| Crystal | System | Theory | Remark | Result |
|---|---|---|---|---|
| amorphous In-Ga-Zn oxide (In:Ga:Zn = 3:1:2) | Ga atom (neighbours O at 1.82, 1.87, 1.88, 1.93 and 2.21 Å; nearest metal Ga at 2.97 Å; 2.5 Å from the defect) at interstitial H (charge +1; as a hydroxyl; nearest metals In at 2.5 Å, Ga at 2.5 Å, In at 2.6 Å, In at 2.7 Å and Zn at 2.8 Å) | r²SCAN ΔSCF | not checked against measurements; a learned potential made the glass; without the cell's charged background, about 0.2 eV higher per unit of positive charge | E$_{B}$(Ga 2p) − ⟨E$_{B}$(Ga 2p, defect-free film)⟩ -0.20 eV |
| gas-phase dissociation Fe(C2Me2)(CO)4⁺ → Fe(C2Me2)(CO)3 + CO⁺ | C2Me2: 2-butyne | ωB97M-V//ωB97X-D3(BJ) | not checked against measurements; the double hybrid and the other functionals disagree | dissociation energy at 0 K 8.14 eV |